First-principles data

DFT-HSE06 gives Co1 Cu1 O4 (space group No. 65) an electronic DOS in a window of about ±0.2 eV centered on the Fermi energy of 0.133 states/eV per atom, a degree of spin polarisation around E<sub>F</sub> of -100 % and a largest on-site spin moment of 1.112 μB.
r2SCAN+D3(BJ)-ATM gives Cd1 O2 S12 Si4 Sr4 Zn1 (space group No. 81) (ε_[100] = +1%, uniaxial) a direction-averaged hole mass m<sub>h</sub> (harmonic mean) of 1.283 m0, an energy difference ΔE with respect to the unstrained lattice of 0.473 meV/atom and a uniaxial normal stress (compression negative) of 0.671 GPa.
PET-OMat-S (machine-learned potential) gives Cu2 Rh7 Sr3 (space group No. 166) (under 2.5 GPa pressure) a V/N of 17.8 Å³/atom.
DFT (LDA) predicts that Al1 Mn2 Ni3 S8 (space group No. 166) has an electronic DOS in a window of about ±0.4 eV centered on the Fermi energy of 0.603 states/eV per atom, a degree of spin polarisation around E<sub>F</sub> of -18.50 % and a largest on-site spin moment of 3.357 μB.
HISS predicts that HfN (hafnium nitride) (space group No. 194) (remark: doubtful) has an average v<sub>F</sub> of 8.514 10⁵ m/s.
PET-OMat-S (machine-learned potential) gives Cu1 Sb3 Sn2 (space group No. 8) (-1% equibiaxial strain in (001)) a V/N of 32.2 Å³/atom.
DFT-r2SCAN predicts that Al1 B2 In2 N5 (space group No. 8) has a calculated minimum direct band gap of 1.702 eV.
SevenNet-l3i5 (machine-learned potential) gives Hf4 Ni3 Zn1 (space group No. 123) an elastic stiffness constant C<sub>44</sub> of 27.76 GPa, a Poisson's ratio (Voigt–Reuss–Hill average) of 0.407, a longitudinal sound velocity v<sub>l</sub> (polycrystalline) of 3.862 km/s, a transverse elastic wave velocity in the polycrystal of 1.530 km/s and a Debye temperature from elastic constants of 202.5 K.
MACE-MPA-0 (machine-learned potential) gives Cd1 Pb1 Te2 (space group No. 156) an E<sub>form</sub> of -0.35 eV atom⁻¹.
DFT-PBEsol gives WAl (space group I41/amd) an electronic DOS in a window of about ±0.2 eV centered on the Fermi energy of 0.451 states/eV per atom.
DFT-r2SCAN predicts that Co1 Pd2 Zn1 (space group No. 99) has a V/N of 13.5 Å³/atom.
DFT-HSE06 predicts that As2 Ba1 Cd1 Mn1 O2 Zn2 (space group I4mm, no. 107) (lattice parameters set to BaSrMnZn2As2O2 values) has a calculated band gap of 0.00 eV.
PET-OMat-S (machine-learned potential) predicts that Ti6W5Al (space group Immm) (+3% uniaxial strain along [100]) has a V/N of 16.2 Å³/atom.
rVV10 gives C12 O12 Ru4 S4 (space group No. 217) a softest optical mode frequency at q = 0 (negative if unstable) of 66.29 cm^-1.
PBEsol+DMFT gives Ca2 Pt1 Rh3 (space group No. 166) (under 7.5 GPa pressure) a maximum dynamically screened moment of a d shell in the paramagnetic state of 0.112 μB, a largest unscreened (instantaneous) d-shell local moment of 1.157 μB and a quasi-particle mass in units of the bare band mass of 1.194.
PET-OMat-S (machine-learned potential) predicts that Hg1 In4 Sb4 Te1 (space group No. 160) has a softest optical mode frequency at q = 0 (negative if unstable) of 18.55 cm^-1.
r2SCAN+rVV10 predicts that Br6 Ge2 Pb1 (space group No. 12) has a median energy of optical transitions of 5.372 eV.
AM05 gives CsScCdCl6 (space group P312) (remark: doubtful: it includes the strain energy of another functional's geometry) an E<sub>form</sub> of -1.87 eV atom⁻¹.
DFT-r2SCAN gives As1 Ba1 Cu1 (space group No. 109) (remark: doubtful: the gap is so narrow that the bands may be inverted) a direction-averaged hole mass m<sub>h</sub> (harmonic mean) of 0.373 m0.
mBEEF predicts that Ga4 Mn1 Ni5 (space group No. 123) (in the MnNi<sub>5</sub>Al<sub>4</sub> lattice) has a magnetic moment per atom of 0.46 Bohr magnetons per atom.
DFT-r2SCAN predicts that MgSn3 (space group Pm-3m) has a V/N of 25.5 Å³/atom.
SOGGA11-X predicts that Cd2 Hg2 Se1 Te3 (space group No. 42) has a calculated band gap of 2.09 eV.
DFT-r2SCAN predicts that S2 Se4 Ti2 V1 (space group No. 156) has a magnetic moment per atom of 0.12 Bohr magnetons per atom.
SevenNet-l3i5 (machine-learned potential) predicts that Co8 Mn4 Si1 Sn3 (space group No. 166) has an E<sub>form</sub> of -0.21 eV atom⁻¹.